Computed values

We ran PET-OMAD-S (machine-learned potential) on TaNbN2 [P-3m1] (remark: without LO-TO splitting) and found that its highest-frequency Γ mode without LO–TO splitting is 518 cm^-1.
We ran MEAM (force field) on Al$_{5}$Ni$_{4}$Co [P4/mmm, no. 123] (remark: without LO-TO splitting) and found that its highest-frequency Γ mode without LO–TO splitting is 415 cm^-1.